First-principles data

- H3PO4-assisted aqueous Si–N bond hydrolysis at SiF2-NH in the cyclic silicon nitride cluster model SiF2NH(SiH2NH)3, 3 further explicit waters, etchant at 1 mol/L, an alternative to the lowest path found, associative path: LC-ωPBE-D3(BJ)/SMD//B3LYP-D4 (remark: this method missed its lab check; ωB97M-V's Si-N barriers are far below those from measured etch rates) Gibbs energy of activation at 25 °C taken as the largest increase from the reactants or any preceding minimum 43.0 kJ mol⁻¹
- HF2⁻-mediated Ge–O bond scission in the GeO2 model cluster Ge(OH)F2-OGe(OH)3 in water, 3 further explicit waters, etchant at 1 mol/L, an alternative to the lowest path found, associative path: r2SCAN-D4/SMD//B3LYP-D4 (remark: this method missed its lab check) Gibbs energy of activation at 25 °C taken as the largest increase from the reactants or any preceding minimum 40.9 kJ mol⁻¹
- reaction of H3O⁺(aq) with the SiO2 model cluster Si(OH)3-OSi(OH)2F that hydrolyzes the Si–O bond, 3 further explicit waters, etchant at 1 mol/L, an alternative to the lowest path found, associative path: r2SCAN-D4/SMD//B3LYP-D4 (remark: this method missed its lab check; probably too high, as the hydronium must stay beside the bond) Gibbs energy of activation at 25 °C taken as the largest increase from the reactants or any preceding minimum 93.5 kJ mol⁻¹
- H3PO4-aided B-O hydrolysis step in the aqueous etching of borosilicate glass (cluster model B(OH)F-OSi(OH)3), 3 further explicit waters, etchant at 1 mol/L, a second alternative to the lowest path found, associative path: r2SCAN-D4/SMD//B3LYP-D4 (remark: this method missed its lab check) Gibbs energy of activation at 25 °C taken as the largest increase from the reactants or any preceding minimum 54.2 kJ mol⁻¹
- the aqueous cleavage of the Si-H bond of SiH(GeH3)(OH)-H (a cluster model of SiGe) by OH⁻, 3 further explicit waters, etchant at 1 mol/L, associative path: ωB97M-V/SMD//B3LYP-D4 (remark: this method missed its lab check) Gibbs energy of activation at 25 °C taken as the largest increase from the reactants or any preceding minimum 56.0 kJ mol⁻¹, log10 of the reaction rate per bond in 1/s from the Eyring equation at 25 °C with 1 M etchant 3.0, log k_2 (Eyring, per bond, k_2 in M⁻¹ s⁻¹, 25 °C, infinite dilution) 5.4
- aqueous wet-etch step in which water, with help from H3PO4, breaks the Si-O bond of the low-k OSG model Si(CH3)2(OH)-OH, 3 further explicit waters, etchant at 1 mol/L, an alternative to the lowest path found, associative path: r2SCAN-D4/SMD//B3LYP-D4 (remark: this method missed its lab check) Gibbs energy of activation at 25 °C taken as the largest increase from the reactants or any preceding minimum 82.5 kJ mol⁻¹
- the aqueous cleavage of the In-N bond of InCl2(H2O)-NHIn(OH)2(H2O) (a cluster model of InN) by H3PO4, 3 further explicit waters, etchant at 1 mol/L, an alternative to the lowest path found, a path on which the metal first binds the new group: LC-ωPBE-D3(BJ)/SMD//B3LYP-D4 (remark: this method missed its lab check; the metal has fewer neighbors than in many solids, so may react far more easily than its film; the metal may hold too few waters; ωB97M-V's barriers on metals are below measured ones; forms with a further bridge, which can be much lower, were left out) Gibbs energy of activation at 25 °C taken as the largest increase from the reactants or any preceding minimum 76.3 kJ mol⁻¹
- cleavage of the Si–O bond by H3PO4 in water for the Si(OH)3-OSi(OH)3 cluster model of SiO2, no further explicit waters, etchant at 1 mol/L, an alternative to the lowest path found, associative path: r2SCAN-D4/SMD//B3LYP-D4 (remark: this method missed its lab check) Gibbs energy of activation at 25 °C taken as the largest increase from the reactants or any preceding minimum 88.8 kJ mol⁻¹
- nucleophilic cleavage of the Si–O bond in Si(OH)F2-OH by aqueous F⁻, 3 further explicit waters, etchant at 1 mol/L, associative path: ωB97M-V/C-PCM//B3LYP-D4 (remark: this method missed its lab check) Gibbs energy of activation at 25 °C taken as the largest increase from the reactants or any preceding minimum 76.9 kJ mol⁻¹, log10 of the reaction rate per bond in 1/s from the Eyring equation at 25 °C with 1 M etchant -0.7
- rupture of the Si–N linkage of Si(NH2)F2-N(SiH3)2, a molecular model of silicon nitride, by HF together with HCl in aqueous medium, 3 further explicit waters, etchant at 1 mol/L, its parts already together, associative path: PBE0-D3(BJ)/SMD//B3LYP-D4 (remark: this method missed its lab check; a structure keeps a stray imaginary mode; probably overstates the barrier, as another protonated group would leave first; ωB97M-V's Si-N barriers are far below those from measured etch rates) Gibbs energy of activation at 25 °C taken as the largest increase from the reactants or any preceding minimum 30.4 kJ mol⁻¹, log10 of the pseudo-first-order Eyring rate constant per bond in s⁻¹ at 25 °C and 1 mol/L preassociated etchant 7.5
- the aqueous oxidation of the Ge-Ge bond of Ge(GeH3)(OH)F-GeH3 (a cluster model of germanium) by H2O2, 3 further explicit waters, etchant at 1 mol/L, multistep oxidation: ωB97M-V/C-PCM//B3LYP-D4 (remark: this method missed its lab check; ωB97M-V's barriers for Ge and SiGe are far above those from measured etch rates) Gibbs energy of activation at 25 °C taken as the largest increase from the reactants or any preceding minimum 112.2 kJ mol⁻¹, log10 of the reaction rate per bond in 1/s from the Eyring equation at 25 °C with 1 M etchant -6.9
- hydrolysis of the Si–O bond of Si(OH)3-OH in aqueous solution, no further explicit waters, etchant at 1 mol/L, an alternative to the lowest path found, associative path: ωB97M-V/SMD//B3LYP-D4 (remark: this method missed its lab check) Gibbs energy of activation at 25 °C taken as the largest increase from the reactants or any preceding minimum 140.8 kJ mol⁻¹
- the aqueous cleavage of the Si-Si bond of SiH(OSiH3)2-SiH3 (a cluster model of silicon's native oxide) by HF with H3O⁺, 3 further explicit waters, etchant at 1 mol/L, its parts already together, an alternative to the lowest path found, direct path with no adduct: ωB97M-V/C-PCM//B3LYP-D4 (remark: this method missed its lab check) Gibbs energy of activation at 25 °C taken as the largest increase from the reactants or any preceding minimum 155.6 kJ mol⁻¹
- wet-etch reaction in which aqueous HF2⁻ breaks the Si-Si bond of silicon modeled as a SiH2(SiH3)-SiH3 cluster, no further explicit waters, etchant at 1 mol/L, an alternative to the lowest path found, direct path with no adduct: DLPNO-CCSD(T)/CBS//B3LYP-D4 plus ωB97M-V/SMD solvation (remark: this method missed its lab check; with so few waters the barrier may be far off) Gibbs energy of activation at 25 °C taken as the largest increase from the reactants or any preceding minimum 82.7 kJ mol⁻¹
- aqueous-phase H3PO4 attack cleaving the B–O linkage of a B(OH)2-OSi(OH)3 cluster representing borosilicate glass, 6 further explicit waters, etchant at 1 mol/L, an alternative to the lowest path found, associative path: ωB97M-V/C-PCM//B3LYP-D4 (remark: this method missed its lab check) Gibbs energy of activation at 25 °C taken as the largest increase from the reactants or any preceding minimum 74.2 kJ mol⁻¹
- aqueous cleavage of the Si-H bond of SiF3-H by F⁻ with NH4⁺, 3 further explicit waters, etchant at 1 mol/L, its parts already together, associative path: ωB97M-V/C-PCM//B3LYP-D4 (remark: this method missed its lab check) Gibbs energy of activation at 25 °C taken as the largest increase from the reactants or any preceding minimum 69.0 kJ mol⁻¹, log10 of the pseudo-first-order Eyring rate constant per bond in s⁻¹ at 25 °C and 1 mol/L preassociated etchant 0.7
- cleavage of the Ga–P bond by H3PO4 in water for the Ga(OH)2(H2O)-PH2 cluster model of GaP, 6 further explicit waters, etchant at 1 mol/L, a path on which the metal first binds the new group: PBE0-D3(BJ)/SMD//B3LYP-D4 (remark: this method missed its lab check; the metal has fewer neighbors than in many solids, so may react far more easily than its film; the metal may hold too few waters; ωB97M-V's barriers on metals are below measured ones) Gibbs energy of activation at 25 °C taken as the largest increase from the reactants or any preceding minimum 55.8 kJ mol⁻¹, log10 of the reaction rate per bond in 1/s from the Eyring equation at 25 °C with 1 M etchant 3.0
- Si-N bond cleavage in Si(NHSiH3)(NH2)2-NHSiH3 (silicon nitride cluster model) by HO2⁻ in water, O-O bond of HO2⁻ retained, 3 further explicit waters, etchant at 1 mol/L, an alternative to the lowest path found, associative path: ωB97M-V/C-PCM//B3LYP-D4 (remark: this method missed its lab check; ωB97M-V's Si-N barriers are far below those from measured etch rates) Gibbs energy of activation at 25 °C taken as the largest increase from the reactants or any preceding minimum 65.3 kJ mol⁻¹
- OH⁻-mediated Al–N bond scission in the AlN model cluster AlCl2(H2O)-NH2 in water, 3 further explicit waters, etchant at 1 mol/L, hydrolysis: DLPNO-CCSD(T)/CBS//B3LYP-D4 plus ωB97M-V/SMD solvation (remark: this method missed its lab check; the metal has fewer neighbors than in many solids, so may react far more easily than its film; the metal may hold too few waters; ωB97M-V's barriers on metals are below measured ones) Gibbs energy of activation at 25 °C taken as the largest increase from the reactants or any preceding minimum 27.3 kJ mol⁻¹, log10 of the reaction rate per bond in 1/s from the Eyring equation at 25 °C with 1 M etchant 8.0
- aqueous cleavage of the Si-C bond of Si(OH)F2-CH2SiH3 (a cluster model of SiC or SiCO) by HF with H3O⁺, 3 further explicit waters, etchant at 1 mol/L, its parts already together, an alternative to the lowest path found, associative path: r2SCAN-D4/SMD//B3LYP-D4 (remark: this method missed its lab check) Gibbs energy of activation at 25 °C taken as the largest increase from the reactants or any preceding minimum 141.5 kJ mol⁻¹
- NH3-assisted hydrolysis of the Si-H bond of Si(OSiH3)2(SiH3)-H in aqueous solution (cluster model of silicon's native oxide), 3 further explicit waters, etchant at 1 mol/L, associative path: LC-ωPBE-D3(BJ)/SMD//B3LYP-D4 (remark: this method missed its lab check) Gibbs energy of activation at 25 °C taken as the largest increase from the reactants or any preceding minimum 63.1 kJ mol⁻¹, log10 of the reaction rate per bond in 1/s from the Eyring equation at 25 °C with 1 M etchant 1.7
- H3O⁺-assisted aqueous hydrolysis of the Ge-O bond in the Ge silicate cluster GeF3-OSi(OH)3, 3 further explicit waters, etchant at 1 mol/L, associative path: LC-ωPBE-D3(BJ)/SMD//B3LYP-D4 (remark: this method missed its lab check) Gibbs energy of activation at 25 °C taken as the largest increase from the reactants or any preceding minimum 38.0 kJ mol⁻¹, log10 of the reaction rate per bond in 1/s from the Eyring equation at 25 °C with 1 M etchant 6.1
- the aqueous cleavage of the Si-N bond of Si(CH3)(NH2)2-NHSiH3 (a cluster model of SiCN) by HF with H3PO4, 3 further explicit waters, etchant at 1 mol/L, its parts already together, associative path: ωB97M-V/SMD//B3LYP-D4 (remark: this method missed its lab check; probably overstates the barrier, as another protonated group would leave first; another of the molecules may react from a side branch more easily; ωB97M-V's Si-N barriers are far below those from measured etch rates) Gibbs energy of activation at 25 °C taken as the largest increase from the reactants or any preceding minimum 43.0 kJ mol⁻¹, log10 of the pseudo-first-order Eyring rate constant per bond in s⁻¹ at 25 °C and 1 mol/L preassociated etchant 5.3
- Si–H bond of the SiGe model cluster SiH2(GeH3)–H oxidized by aqueous H2O2 in the presence of NH3, 3 further explicit waters, etchant at 1 mol/L, its parts already together, multistep oxidation: PBE0-D3(BJ)/SMD//B3LYP-D4 (remark: this method missed its lab check) Gibbs energy of activation at 25 °C taken as the largest increase from the reactants or any preceding minimum 95.7 kJ mol⁻¹, log10 of the pseudo-first-order Eyring rate constant per bond in s⁻¹ at 25 °C and 1 mol/L preassociated etchant -4.0
- Si-N cleavage reaction in the SiN_x wet etch by aqueous H3PO4 (model cluster Si(OH)3-NHSiH3), 6 further explicit waters, etchant at 1 mol/L, associative path: ωB97M-V/SMD//B3LYP-D4 (remark: this method missed its lab check; ωB97M-V's Si-N barriers are far below those from measured etch rates) Gibbs energy of activation at 25 °C taken as the largest increase from the reactants or any preceding minimum 36.5 kJ mol⁻¹, log10 of the reaction rate per bond in 1/s from the Eyring equation at 25 °C with 1 M etchant 6.4, log k_2 (Eyring, per bond, k_2 in M⁻¹ s⁻¹, 25 °C, infinite dilution) 6.4
- aqueous Si(OH)3-F + OH⁻ reaction (Si-F bond broken), no further explicit waters, etchant at 1 mol/L, associative path: PBE0-D3(BJ)/SMD//B3LYP-D4 (remark: this method missed its lab check; with so few waters the barrier may be far off) Gibbs energy of activation at 25 °C taken as the largest increase from the reactants or any preceding minimum 59.1 kJ mol⁻¹, log10 of the reaction rate per bond in 1/s from the Eyring equation at 25 °C with 1 M etchant 2.4
- Ga-N bond cleavage of GaF2(H2O)-NHGa(OH)2(H2O) by aqueous H2O2 on a path conserving the O-O bond of H2O2, with GaF2(H2O)-NHGa(OH)2(H2O) a cluster model of GaN, 3 further explicit waters, etchant at 1 mol/L, an alternative to the lowest path found, a path on which the metal first binds the new group: ωB97M-V/C-PCM//B3LYP-D4 (remark: this method missed its lab check; the metal has fewer neighbors than in many solids, so may react far more easily than its film; the metal may hold too few waters; ωB97M-V's barriers on metals are below measured ones; forms with a further bridge, which can be much lower, were left out) Gibbs energy of activation at 25 °C taken as the largest increase from the reactants or any preceding minimum 73.3 kJ mol⁻¹
- OH⁻-mediated Ga–N bond scission in the GaN model cluster Ga(OH)F(H2O)-NHGa(OH)2(H2O) in water, 3 further explicit waters, etchant at 1 mol/L, hydrolysis: r2SCAN-D4/SMD//B3LYP-D4 (remark: this method missed its lab check; the metal has fewer neighbors than in many solids, so may react far more easily than its film; the metal may hold too few waters; ωB97M-V's barriers on metals are below measured ones; forms with a further bridge, which can be much lower, were left out) Gibbs energy of activation at 25 °C taken as the largest increase from the reactants or any preceding minimum 52.0 kJ mol⁻¹, log10 of the reaction rate per bond in 1/s from the Eyring equation at 25 °C with 1 M etchant 3.7
- the aqueous cleavage of the Si-O bond of Si(CH2CH2CF3)(OH)2-OSiH3 (a cluster model of a low-k film or a silane's monolayer) by HF, 3 further explicit waters, etchant at 1 mol/L, associative path: ωB97M-V/C-PCM//B3LYP-D4 (remark: this method missed its lab check) Gibbs energy of activation at 25 °C taken as the largest increase from the reactants or any preceding minimum 71.2 kJ mol⁻¹, log10 of the reaction rate per bond in 1/s from the Eyring equation at 25 °C with 1 M etchant 0.3
- wet-chemical oxidation by aqueous ClO⁻ of the Si-H bond in SiH3-H, 3 further explicit waters, etchant at 1 mol/L, an alternative to the lowest path found, one-step oxidation: r2SCAN-D4/SMD//B3LYP-D4 (remark: this method missed its lab check; only the oxidant's O transfer was searched, and its Cl transfer may be much faster) Gibbs energy of activation at 25 °C taken as the largest increase from the reactants or any preceding minimum 50.2 kJ mol⁻¹
- the aqueous oxidation of the Si-Si bond of SiH(OSiH3)2-SiH3 (a cluster model of silicon's native oxide) by H2O2 with F⁻, 3 further explicit waters, etchant at 1 mol/L, its parts already together, multistep oxidation: LC-ωPBE-D3(BJ)/SMD//B3LYP-D4 (remark: this method missed its lab check) Gibbs energy of activation at 25 °C taken as the largest increase from the reactants or any preceding minimum 98.5 kJ mol⁻¹, log10 of the pseudo-first-order Eyring rate constant per bond in s⁻¹ at 25 °C and 1 mol/L preassociated etchant -4.5
- the aqueous cleavage of the Si-O bond of Si(SiH3)3-OH (a cluster model of silicon) by water, 3 further explicit waters, in pure water, a second alternative to the lowest path found, associative path: DLPNO-CCSD(T)/CBS//B3LYP-D4 plus ωB97M-V/SMD solvation (remark: this method missed its lab check) Gibbs energy of activation at 25 °C taken as the largest increase from the reactants or any preceding minimum 119.3 kJ mol⁻¹